DFT results

MeOH adsorbed on fluorinated rutile GeO2(110), with 5.6 terminal F and 5.6 bridging F per nm², coverage 0.93 per nm², intact by r²SCAN+rVV10 (remark: the gap nearly closes, so it's sensitive to the cell and method) => shortest H···F hydrogen-bond distance (adsorbate O-H donor) 2.13 Å, largest O-H bond length change, adsorbed minus free molecule 0.004 Å, largest C-O bond length change, adsorbed minus free molecule 0.002 Å, largest C-H bond length change, adsorbed minus free molecule -0.001 Å
NH2 adsorbed on β-Si3N4(0001) with 6.0 Si-H and 6.0 NH per nm², coverage 0.67 per nm², intact by r²SCAN+rVV10 (remark: at best metastable, as a reacted form is lower in r2SCAN+rVV10) => shortest N-H···N hydrogen bond length, from surface H to acceptor N 2.34 Å, largest N-H bond length change, adsorbed minus free molecule 0.001 Å